Simulation summary

According to harmonic transition-state theory on rev-vdW-DF2, the reaction Al(hfac)(CH3)* → Al(CH3)* + hfac* on Al/Cu-terminated η2-CuAl(001) (axes b < c < a) (hfac: hexafluoroacetylacetonate) (remark: this method missed its lab check on barriers; a lower path, on which other bonds change too, may exist) has a log10 of the forward rate constant in s⁻¹ at 200 °C of -6.7, a log10 of the forward rate constant in s⁻¹ at 300 °C of -3.1, a log10 of the forward rate constant in s⁻¹ at 400 °C of -0.6 and a log₁₀(k_−1/s⁻¹), reverse step, per site with θ = 1 for each reacting adsorbate, T = 300 °C of 6.0.

At the harmonic transition-state theory on optB88-vdW//rev-vdW-DF2 level, the reaction Mo(CH2CHCH2)Cp(CO)2* + H* → MoCp(CO)2* + CH3CHCH2* on Mo(321) (remark: the same calculation in rev-vdW-DF2 missed its lab check on barriers; an adsorbate's ring lies on the surface, and has nearly left its metal; the saddle is only one stage's, and another may be higher; the barrier may be far too high, as the path may not begin at the reactant's lowest pose; DFT didn't follow the whole path) shows a log10 of the site-normalized forward rate constant in s⁻¹ at unit coverages, 200 °C of 0.3, a log10 of the site-normalized forward rate constant in s⁻¹ at unit coverages, 300 °C of 2.8 and a log10 of the site-normalized forward rate constant in s⁻¹ at unit coverages, 400 °C of 4.6.

According to harmonic transition-state theory on r2SCAN+rVV10//rev-vdW-DF2, the reaction Rh(EtCp)(chd)* + O* → Rh(cyclo[C(CHCH3)CHCHCHCH])(chd)* + OH* on Rh(100) (chd: 1,3-cyclohexadiene) (remark: the same calculation in rev-vdW-DF2 missed its lab check on barriers) has a log10 of the site-normalized forward rate constant in s⁻¹ at unit coverages, 200 °C of 3.3, a log10 of the site-normalized forward rate constant in s⁻¹ at unit coverages, 300 °C of 4.9 and a log10 of the site-normalized forward rate constant in s⁻¹ at unit coverages, 400 °C of 6.1.

At the harmonic transition-state theory on optB88-vdW//rev-vdW-DF2 level, the elementary step CH3C(CH)NH2* → CH2C(CH)NH2* + H* on the Al/Cu-terminated θ-CuAl2(101) surface (remark: the same calculation in rev-vdW-DF2 missed its lab check on barriers) shows a log10 of the forward rate constant in s⁻¹ at 200 °C of 1.8, a log10 of the forward rate constant in s⁻¹ at 300 °C of 3.6 and a log10 of the forward rate constant in s⁻¹ at 400 °C of 4.9.

According to harmonic transition-state theory on rev-vdW-DF2, splitting of W(CO)4* into co-products W(CO)3* and CO* on the (110) face of tungsten (remark: this method missed its lab check on barriers; a ligand is bound by another atom than usual) has a log10 of the forward rate constant in s⁻¹ at 200 °C of 3.8, a log10 of the forward rate constant in s⁻¹ at 300 °C of 5.6 and a log10 of the forward rate constant in s⁻¹ at 400 °C of 6.9.

According to harmonic transition-state theory on RPBE//rev-vdW-DF2, the reaction AlH3(N(CH3)3)* → AlH3* + N(CH3)3* on Al/Ni-terminated NiAl(110) precovered with 3.0 (EtCp) per nm² (A = 1.64 nm²) (remark: the layer rearranges into a higher form than its reference, and a lower one may exist; only an estimate, as no saddle converged; may be too fast, as any rise to the separated fragments isn't counted) has a log10 of the forward rate constant in s⁻¹ at 200 °C of 2.0, a log10 of the forward rate constant in s⁻¹ at 300 °C of 3.7 and a log10 of the forward rate constant in s⁻¹ at 400 °C of 4.9.

At the harmonic transition-state theory on rev-vdW-DF2 level, the surface reaction SiH3N(CH3)2* → SiH2N(CH3)2* + H* on NiSi (111), Ni/Si-terminated, carrying 1.9 EtCp per nm² beforehand (A = 1.54 nm²) (remark: this method missed its lab check on clean surfaces' barriers; the saddle has no imaginary mode on a rigid slab; the saddle is mainly another motion than the bond's breaking; may be too fast, as any rise to the separated fragments isn't counted) shows a log10 of the forward rate constant in s⁻¹ at 200 °C of 11.4, a log10 of the forward rate constant in s⁻¹ at 300 °C of 11.6 and a log10 of the forward rate constant in s⁻¹ at 400 °C of 11.7.

At the harmonic transition-state theory on optB88-vdW//rev-vdW-DF2 level, the reaction Ni(CH2CHCH2)(Cp)* → Ni(cyclo[CCHCHCHCH])(CH2CHCH2)* + H* on Ni-terminated δ-Ni2Si(100) (axes b < a < c) precovered with 3.8 Cl per nm² (1.05 nm² cell) (remark: the same calculation in rev-vdW-DF2 missed its lab check on clean surfaces' barriers; the layer rearranges into a higher form than its reference, and a lower one may exist; may be too fast, as any rise to the separated fragments isn't counted) shows a log10 of the forward rate constant in s⁻¹ at 200 °C of 0.1, a log10 of the forward rate constant in s⁻¹ at 300 °C of 2.4, a log10 of the forward rate constant in s⁻¹ at 400 °C of 4.0 and a log10 of the unblocked reaction probability per gas-surface encounter at 300 °C (no blocking by the layer) of 0.0.

According to harmonic transition-state theory on rev-vdW-DF2, AlH(CH3)2* ⟶ AlH(CH3)* + CH3* on Al/Ir-terminated IrAl(110) with an F areal density of 9.8 atoms per nm² (A = 1.02 nm²) (remark: this method missed its lab check on clean surfaces' barriers; the surface itself rearranges; the layer rearranges into a higher form than its reference, and a lower one may exist; an adsorbed state may be short-lived; it may split as it lands; the layer has a lower arrangement that the search missed; the saddle has no imaginary mode on a rigid slab; the search may have missed a lower arrangement of the layer; may include a further rebuilding of the surface) has a log10 of the forward rate constant in s⁻¹ at 200 °C of 10.5, a log10 of the forward rate constant in s⁻¹ at 300 °C of 10.9 and a log10 of the forward rate constant in s⁻¹ at 400 °C of 11.1.

According to harmonic transition-state theory on RPBE//rev-vdW-DF2, the reaction SiH2Cl2* → SiHCl2* + H* on Si-terminated TaSi2(10-12) precovered with 6.5 I per nm² (1.53 nm² cell) (remark: the surface itself rearranges; an adsorbed state may be short-lived; it may split as it lands; the barrier may be too high, as the path starts above the reactants' lowest state; the layer rearranges into a higher form than its reference, and a lower one may exist; the search may have missed a lower arrangement of the layer; the reactant is unbound in this method, so this means little) has a log10 of the forward rate constant in s⁻¹ at 200 °C of -28.2, a log10 of the forward rate constant in s⁻¹ at 300 °C of -21.3 and a log10 of the forward rate constant in s⁻¹ at 400 °C of -16.4.

According to harmonic transition-state theory on optB88-vdW//rev-vdW-DF2, *Ir(C2H4) → *Ir + *C2H4 on Ir(100) (remark: the same calculation in rev-vdW-DF2 missed its lab check on barriers; an earlier saddle may be higher) has a log10 of the forward rate constant in s⁻¹ at 200 °C of 5.1, a log10 of the forward rate constant in s⁻¹ at 300 °C of 6.3, a log10 of the forward rate constant in s⁻¹ at 400 °C of 7.2 and a log₁₀(k_−1/s⁻¹), reverse step, per site with θ = 1 for each reacting adsorbate, T = 300 °C of 8.8.

According to harmonic transition-state theory on r2SCAN+rVV10//rev-vdW-DF2, AlI3* dissociation to AlI2* + I* over Al-precovered, Al-terminated Al3Ta(110) (17.2 adatoms/nm²) (A = 1.4 nm²) (remark: the same calculation in rev-vdW-DF2 missed its lab check on clean surfaces' barriers; may be too fast, as any rise to the separated fragments isn't counted) has a log10 of the forward rate constant in s⁻¹ at 200 °C of 12.4, a log10 of the forward rate constant in s⁻¹ at 300 °C of 12.4, a log10 of the forward rate constant in s⁻¹ at 400 °C of 12.4 and a log10 of the reaction probability per gas-surface collision at 300 °C of 0.0.

At the harmonic transition-state theory on optB88-vdW//rev-vdW-DF2 level, the reaction Al(acac)* → Al* + acac* on Al/Ru-terminated RuAl(110) (acac: acetylacetonate) (remark: the same calculation in rev-vdW-DF2 missed its lab check on barriers; a much lower path may exist; DFT didn't follow the whole path) shows a log10 of the forward rate constant in s⁻¹ at 200 °C of -2.0, a log10 of the forward rate constant in s⁻¹ at 300 °C of 0.3, a log10 of the forward rate constant in s⁻¹ at 400 °C of 1.9 and a log₁₀(k_−1/s⁻¹), reverse step, per site with θ = 1 for each reacting adsorbate, T = 300 °C of 7.1.

According to harmonic transition-state theory on rev-vdW-DF2, the reaction ZrCl4* + AlH2* → AlH2Cl* + ZrCl3* on Al-terminated D023-ZrAl3(110) (remark: this method missed its lab check on barriers) has a log10 of the site-normalized forward rate constant in s⁻¹ at unit coverages, 200 °C of 7.5, a log10 of the site-normalized forward rate constant in s⁻¹ at unit coverages, 300 °C of 8.4, a log10 of the site-normalized forward rate constant in s⁻¹ at unit coverages, 400 °C of 9.0 and a log₁₀(k_−1/s⁻¹), reverse step, per site with θ = 1 for each reacting adsorbate, T = 300 °C of 11.0.

At the harmonic transition-state theory on optB88-vdW//rev-vdW-DF2 level, SiH3Cl(ads) → SiH2Cl(ads) + H(ads) over O-precovered (13.4 per nm²) Ru/Si-terminated RuSi(110) of the CsCl type (A = 0.97 nm²) (remark: the same calculation in rev-vdW-DF2 missed its lab check on clean surfaces' barriers; the surface itself rearranges; the layer rearranges into a lower form than its reference; it may split as it lands; the layer has a lower arrangement that the search missed; counts from the reactant's rearranged layer; may include a further rebuilding of the surface; may be too fast, as any rise to the separated fragments isn't counted) shows a log10 of the forward rate constant in s⁻¹ at 200 °C of -6.4, a log10 of the forward rate constant in s⁻¹ at 300 °C of -3.4 and a log10 of the forward rate constant in s⁻¹ at 400 °C of -1.2.

According to harmonic transition-state theory on r2SCAN+rVV10//rev-vdW-DF2, F elimination from adsorbed IrF6 to adsorbed IrF5 on Si-terminated IrSi(011) (lattice axes b < a < c) carrying 7.6 preadsorbed Si/nm² (A = 1.57 nm²) (remark: the same calculation in rev-vdW-DF2 missed its lab check on clean surfaces' barriers; the surface itself rearranges; an adsorbed state may be short-lived; it may split as it lands; may be too fast, as any rise to the separated fragments isn't counted; further bonds break past the saddle) has a log10 of the forward rate constant in s⁻¹ at 200 °C of 11.4, a log10 of the forward rate constant in s⁻¹ at 300 °C of 11.7 and a log10 of the forward rate constant in s⁻¹ at 400 °C of 11.9.

According to harmonic transition-state theory on rev-vdW-DF2, the reaction Mo((CH3)3CN)(N(CH3)2)2* → Mo((CH3)3CN)(N(CH3)2)* + N(CH3)2* on Mo/Si-terminated tetragonal MoSi2(110) (remark: this method missed its lab check on barriers) has a log10 of the forward rate constant in s⁻¹ at 200 °C of 7.1, a log10 of the forward rate constant in s⁻¹ at 300 °C of 8.2, a log10 of the forward rate constant in s⁻¹ at 400 °C of 9.0 and a log₁₀(k_−1/s⁻¹), reverse step, per site with θ = 1 for each reacting adsorbate, T = 300 °C of 5.5.

At the harmonic transition-state theory on r2SCAN+rVV10//rev-vdW-DF2 level, the reaction Pt(CH3)3(Cp)* → Pt(cyclo[CCHCHCHCH])(CH3)3* + H* on Si-terminated PtSi(011) (axes b < a < c) precovered with 2.5 H per nm² (A = 1.58 nm²) (remark: the same calculation in rev-vdW-DF2 missed its lab check on clean surfaces' barriers; may be too fast, as any rise to the separated fragments isn't counted) shows a log10 of the forward rate constant in s⁻¹ at 200 °C of 7.4, a log10 of the forward rate constant in s⁻¹ at 300 °C of 8.3 and a log10 of the forward rate constant in s⁻¹ at 400 °C of 8.8.

According to harmonic transition-state theory on r2SCAN+rVV10//rev-vdW-DF2, Al(N(CH3)2)Cl2* → Al(N(CH3)2)Cl* + Cl* on the Al-terminated Ni2Al3(10-11) surface (remark: the same calculation in rev-vdW-DF2 missed its lab check on barriers) has a log10 of the forward rate constant in s⁻¹ at 200 °C of 8.8, a log10 of the forward rate constant in s⁻¹ at 300 °C of 9.5, a log10 of the forward rate constant in s⁻¹ at 400 °C of 10.1, a log₁₀(k_−1/s⁻¹), reverse step, per site with θ = 1 for each reacting adsorbate, T = 300 °C of 8.9 and a log10 of the reaction probability per gas-surface collision at 300 °C of 0.0.

At the harmonic transition-state theory on r2SCAN+rVV10//rev-vdW-DF2 level, the reaction Ru(CH2CHCHCH2)(PhEt)* → Ru(PhEt)* + CH2CHCHCH2* on Ru(10-15) precovered with 1.2 PhEt per nm² (1.69 nm² cell, PhEt: ethylbenzene) (remark: the same calculation in rev-vdW-DF2 missed its lab check on clean surfaces' barriers; an adsorbate's ring lies on the surface, and has nearly left its metal; the barrier may be too high, as the path starts above the reactants' lowest state; the saddle has no imaginary mode on a rigid slab; may be too fast, as any rise to the separated fragments isn't counted) shows a log10 of the forward rate constant in s⁻¹ at 200 °C of 4.8, a log10 of the forward rate constant in s⁻¹ at 300 °C of 6.3 and a log10 of the forward rate constant in s⁻¹ at 400 °C of 7.3.

At the harmonic transition-state theory on optB88-vdW//rev-vdW-DF2 level, the elementary step CH3C(C)O* + * → CH3CO* + C* on Pt(111) (remark: the same calculation in rev-vdW-DF2 missed its lab check on barriers) shows a log10 of the forward rate constant in s⁻¹ at 200 °C of 1.6, a log10 of the forward rate constant in s⁻¹ at 300 °C of 3.5, a log10 of the forward rate constant in s⁻¹ at 400 °C of 4.9 and a log₁₀(k_−1/s⁻¹), reverse step, per site with θ = 1 for each reacting adsorbate, T = 300 °C of 4.6.

According to harmonic transition-state theory on optB88-vdW//rev-vdW-DF2, the reaction Al(CH3CH(CH2)CH3)(MeCp)* → Al(CH3CH(CH2)CH3)* + (MeCp)* on Al/Sc-terminated Al3Sc(111) (remark: the same calculation in rev-vdW-DF2 missed its lab check on barriers; no saddle, as the path falls straight to the products) has a log10 of the forward rate constant in s⁻¹ at 200 °C of 10.3, a log10 of the forward rate constant in s⁻¹ at 300 °C of 10.6, a log10 of the forward rate constant in s⁻¹ at 400 °C of 10.8 and a log₁₀(k_−1/s⁻¹), reverse step, per site with θ = 1 for each reacting adsorbate, T = 300 °C of 3.7.

According to harmonic transition-state theory on rev-vdW-DF2, the reaction CH2CH* → CH2C* + H* on Hf/N-terminated HfN(100) (remark: this method missed its lab check on barriers) has a log10 of the forward rate constant in s⁻¹ at 200 °C of 0.8, a log10 of the forward rate constant in s⁻¹ at 300 °C of 2.8, a log10 of the forward rate constant in s⁻¹ at 400 °C of 4.2 and a log₁₀(k_−1/s⁻¹), reverse step, per site with θ = 1 for each reacting adsorbate, T = 300 °C of 7.3.

At the harmonic transition-state theory on RPBE//rev-vdW-DF2 level, the reaction ScCp3* + H* → ScCp2* + CpH* on Sc/Si-terminated ScSi(010) (axes c < a < b) (remark: an adsorbate's ring lies on the surface, and has nearly left its metal; the barrier may be far too high, as the path may not begin at the reactant's lowest pose; only an estimate, as no saddle converged) shows a log10 of the site-normalized forward rate constant in s⁻¹ at unit coverages, 200 °C of 3.3, a log10 of the site-normalized forward rate constant in s⁻¹ at unit coverages, 300 °C of 5.1 and a log10 of the site-normalized forward rate constant in s⁻¹ at unit coverages, 400 °C of 6.4.

At the harmonic transition-state theory on optB88-vdW//rev-vdW-DF2 level, MoOCl4* dissociation into MoCl4* and O* on Si-terminated Mo3Si(110) with 7.4 preadsorbed Cl atoms per nm² (A = 1.35 nm²) (remark: the same calculation in rev-vdW-DF2 missed its lab check on clean surfaces' barriers; the layer rearranges into a higher form than its reference, and a lower one may exist; may be too fast, as any rise to the separated fragments isn't counted) shows a log10 of the forward rate constant in s⁻¹ at 200 °C of -4.7, a log10 of the forward rate constant in s⁻¹ at 300 °C of -2.0 and a log10 of the forward rate constant in s⁻¹ at 400 °C of -0.1.

At the harmonic transition-state theory on optB88-vdW//rev-vdW-DF2 level, the reaction Hf(CH3)2Cp2* → Hf(CH3)2(Cp)* + (Cp)* on Si-terminated HfSi(210) (axes b < c < a) (remark: the same calculation in rev-vdW-DF2 missed its lab check on barriers; DFT didn't follow the whole path) shows a log10 of the forward rate constant in s⁻¹ at 200 °C of -0.3, a log10 of the forward rate constant in s⁻¹ at 300 °C of 1.9, a log10 of the forward rate constant in s⁻¹ at 400 °C of 3.4, a log₁₀(k_−1/s⁻¹), reverse step, per site with θ = 1 for each reacting adsorbate, T = 300 °C of -7.3 and a log10 of the reaction probability per gas-surface collision at 300 °C of -4.7.

At the harmonic transition-state theory on r2SCAN+rVV10//rev-vdW-DF2 level, the reaction Co(tmeda)Cl* → CoCl* + tmeda* on Co/Si-terminated CoSi2(110) (tmeda: tetramethylethylenediamine) (remark: the same calculation in rev-vdW-DF2 missed its lab check on barriers; DFT didn't follow the whole path) shows a log10 of the forward rate constant in s⁻¹ at 200 °C of 5.0, a log10 of the forward rate constant in s⁻¹ at 300 °C of 6.4, a log10 of the forward rate constant in s⁻¹ at 400 °C of 7.3 and a log₁₀(k_−1/s⁻¹), reverse step, per site with θ = 1 for each reacting adsorbate, T = 300 °C of 0.1.

At the harmonic transition-state theory on RPBE//rev-vdW-DF2 level, the elementary step WBr5(ads) + H(ads) → WBr4(ads) + HBr(ads) on tetragonal WSi2(112) (Si termination) precovered with 7.2 H nm⁻² (A = 1.24 nm²) (remark: the layer rearranges into a higher form than its reference, and a lower one may exist; the barrier may be too high, as the path starts above the reactants' lowest state; may be too fast, as any rise to the separated fragments isn't counted) shows a log10 of the site-normalized forward rate constant in s⁻¹ at unit coverages, 200 °C of -8.7, a log10 of the site-normalized forward rate constant in s⁻¹ at unit coverages, 300 °C of -4.8 and a log10 of the site-normalized forward rate constant in s⁻¹ at unit coverages, 400 °C of -2.1.

According to harmonic transition-state theory on optB88-vdW//rev-vdW-DF2, the reaction Si3H8* → SiH3SiH2* + SiH3* on Si-terminated C54-TiSi2(111) precovered with 3.9 (Cp) per nm² (1.82 nm² cell) (remark: the same calculation in rev-vdW-DF2 missed its lab check on clean surfaces' barriers; it may split as it lands; the layer has a lower arrangement that the search missed; the saddle has no imaginary mode on a rigid slab; the layer rearranges into a higher form than its reference, and a lower one may exist; DFT didn't follow the whole path) has a log10 of the forward rate constant in s⁻¹ at 200 °C of -15.7, a log10 of the forward rate constant in s⁻¹ at 300 °C of -11.3 and a log10 of the forward rate constant in s⁻¹ at 400 °C of -8.2.

According to harmonic transition-state theory on optB88-vdW//rev-vdW-DF2, the reaction CoCl2* → CoCl* + Cl* on Co/Si-terminated CoSi(100) precovered with 3.4 N(CH3)2 per nm² (1.17 nm² cell) (remark: the same calculation in rev-vdW-DF2 missed its lab check on clean surfaces' barriers) has a log10 of the forward rate constant in s⁻¹ at 200 °C of 9.1, a log10 of the forward rate constant in s⁻¹ at 300 °C of 9.8, a log10 of the forward rate constant in s⁻¹ at 400 °C of 10.3, a log₁₀(k_−1/s⁻¹), reverse step, per site with θ = 1 for each reacting adsorbate, T = 300 °C of 3.8 and a log10 of the unblocked reaction probability per gas-surface encounter at 300 °C (no blocking by the layer) of 0.0.

At the harmonic transition-state theory on optB88-vdW//rev-vdW-DF2 level, the reaction TiF4* + Al* → TiF3* + AlF* on Al-terminated γ-TiAl(110) precovered with 17.5 Al per nm² (1.37 nm² cell) (remark: the same calculation in rev-vdW-DF2 missed its lab check on clean surfaces' barriers; the barrier may be too low, as DFT didn't follow the whole path; may be too fast, as any rise to the separated fragments isn't counted) shows a log10 of the site-normalized forward rate constant in s⁻¹ at unit coverages, 200 °C of 4.4, a log10 of the site-normalized forward rate constant in s⁻¹ at unit coverages, 300 °C of 6.1 and a log10 of the site-normalized forward rate constant in s⁻¹ at unit coverages, 400 °C of 7.2.